the vapor-phase conversion of Rh(acac)(CO) into RhH(GeH3)(acac)(CO) by oxidative addition of GeH4 (acac: acetylacetonate) was studied in ωB97X-D3(BJ), where its germanium–hydrogen distance across the broken bond in the product equals 2.05 Å, its Mayer bond index for the cleaved Ge-H bond in the product equals 0.20, its length of the new rhodium–germanium bond in the reaction product equals 2.37 Å, its Mayer bond order of the new Rh-Ge bond in the product equals 0.86, its length of the new rhodium–hydrogen bond in the reaction product equals 1.56 Å and its Mayer bond order of the new Rh-H bond in the product equals 0.76.
Within ωB97X-D3(BJ), the gas-phase oxidative-addition pathway from Pt(CH3)2(CO) + GeH4 to PtH(GeH3)(CH3)2(CO) (remark: a species has a lower, rearranged form; the bond is only partly broken in the product) is found to have a germanium–hydrogen distance across the broken bond in the product of 1.74 Å, a Mayer bond index for the cleaved Ge-H bond in the product of 0.49, a length of the new platinum–germanium bond in the reaction product of 2.52 Å, a Mayer bond order of the new Pt-Ge bond in the product of 0.54, a length of the new platinum–hydrogen bond in the reaction product of 1.68 Å and a Mayer bond order of the new Pt-H bond in the product of 0.45.